DFT results

At the HSE06 hybrid DFT level, a (110) slab of AgAuCaSr (~8 Å thick, outermost Ag replaced by Cu) shows a calculated VBM–CBM gap of 0.00 eV. According to r2SCAN meta-GGA, MgGeAsP (space group I212121) has a hole conductivity effective mass (directional harmonic mean) of 0.258 m_e, a Hill-averaged shear modulus GH of 32.54 GPa, an isotropic Young's modulus in the Voigt–Reuss–Hill (VRH) scheme of 83.84 GPa, a Hill-averaged Poisson ratio of 0.288, a polycrystalline longitudinal sound velocity of 5.495 km/s and a S-wave velocity of the polycrystalline material of 2.998 km/s.